Calculated properties

Task: estimate the HISS result for the nitrogen vacancy with an added fluorine atom near the interface of Al2O3 deposited on Al0.25Ga0.75N(0001) (1.5 Å into the Al0.25Ga0.75N from interface 1, the Ga face, (0001), of Al0.25Ga0.75N against Al2O3) (remark: one site in one model; a metastable level in HSE06; the same calculation in HSE06 missed its lab check).
Answer: transition level above valence band of Al0.25Ga0.75N (+2/+1) 3.31 eV and transition level above valence band of Al0.25Ga0.75N (+1/0) 2.63 eV

Task: estimate the DFT-r2SCAN result for an O vacancy near the interface of SiO2 on the polar faces of Al0.25Ga0.75N (1.0 Å into the amorphous SiO2 from interface 1, the metal face, (0001), of Al0.25Ga0.75N against SiO2, at a site bonded to 1 Al + 1 Si) (remark: one site in one model; a metastable level in HSE06; the same calculation in HSE06 missed its lab check).
Answer: transition level above valence band of Al0.25Ga0.75N (+1/0) 1.37 eV

Q: What does TASK give for an Al vacancy near the interface of Si3N4 on the polar faces of Al0.25Ga0.75N (3.9 Å into the Al0.25Ga0.75N from interface 2, the N face, (000-1), of Al0.25Ga0.75N against Si3N4, at a site bonded to 4 N) (remark: one site in one model; a nearby site is lower; a lower state of another sort isn't counted; the same calculation in HSE06 missed its lab check)?
A: The transition level above valence band of Al0.25Ga0.75N (-1/-2) is 1.61 eV.